Calculated properties

| compound | case | theory | remark | result |
|---|---|---|---|---|
| gaseous AlBr3(NH2Me) | - | PBE0-D3(BJ) | - | molecular dipole moment 6.20 D; orbital energy of the HOMO -7.85 eV; theoretical HOMO–LUMO gap 6.89 eV; ZPE 189.3 kJ mol⁻¹; S° at T = 298 K 429 J/(mol K); harmonic wavenumber of the strongest infrared band 1065 cm-1 |
| gaseous LaMe | name: methyllanthanum | ωB97M-V without VV10//ωB97X-D3(BJ) | - | electric dipole moment 1.34 D |
| gaseous AlH(OSiMe3) | name: hydrido(trimethylsiloxo)aluminium | ωB97M-V without VV10//ωB97X-D3(BJ) | - | electric dipole moment 0.84 D |
| gaseous Ni(dmae)2 | dmae: 2-dimethylaminoethoxo | PBE0-D3(BJ) | a ground state's spin is unsure | molecular dipole moment 0.19 D; orbital energy of the HOMO -5.25 eV; theoretical HOMO–LUMO gap 5.05 eV; ZPE 766.5 kJ mol⁻¹; S° at T = 298 K 491 J/(mol K); harmonic wavenumber of the strongest infrared band 3017 cm-1 |
| isolated neutral Y–Pb diatomic system | lowest electronic state found, positive when Pb carries the partial positive charge | scalar-relativistic r²SCAN | - | electric dipole moment μ(r = 1.4 Å) -6.92 D; electric dipole moment μ(r = 1.5 Å) -2.98 D; electric dipole moment μ(r = 1.6 Å) -2.90 D; electric dipole moment μ(r = 1.8 Å) -2.51 D; electric dipole moment μ(r = 2 Å) -2.53 D; electric dipole moment μ(r = 2.2 Å) -3.53 D |
| isolated neutral Rh–Lu diatomic system | lowest electronic state found, positive when Lu carries the partial positive charge | scalar-relativistic r²SCAN | - | electric dipole moment μ(r = 1.4 Å) 1.19 D; electric dipole moment μ(r = 1.5 Å) 1.17 D; electric dipole moment μ(r = 1.6 Å) 1.07 D; electric dipole moment μ(r = 1.8 Å) 1.01 D; electric dipole moment μ(r = 2 Å) 1.40 D |
| gaseous SeMe(CF3) | - | PBE0-D3(BJ) | - | molecular dipole moment 2.25 D; orbital energy of the HOMO -7.07 eV; theoretical HOMO–LUMO gap 6.42 eV; ZPE 136.0 kJ mol⁻¹; S° at T = 298 K 353 J/(mol K); harmonic wavenumber of the strongest infrared band 1124 cm-1 |
| gaseous NbCl4(OEt) | - | PBE0-D3(BJ) | - | molecular dipole moment 4.48 D; orbital energy of the HOMO -8.57 eV; theoretical HOMO–LUMO gap 5.39 eV; ZPE 199.8 kJ mol⁻¹; S° at T = 298 K 469 J/(mol K); harmonic wavenumber of the strongest infrared band 1158 cm-1 |